Simulation summary

When [Rh(OH)3(H2O)3] in aqueous solution (octahedral, singlet) is calculated with ωB97M-V/SMD//B3LYP-D4 with no outer waters, the WBO(Rh–OH) is 0.55 and the Rh–O(water) Wiberg bond order is 0.23.